Calculated properties

With MACE-MPA-0+D3(BJ) (machine-learned potential), we obtain for Li2SeO4 [P4_122, No. 91] a formation energy of -1.53 eV/atom. Measurements on Li2SeO4 (R-3) find a formation enthalpy of -1127.7 kJ/mol, or -1.6697 eV/atom (single crystal, 298.15 K, solution calorimetry).
With r2SCAN+D4, we obtain for AuAlClBr3 [P1, No. 1] a formation energy of -1.09 eV/atom.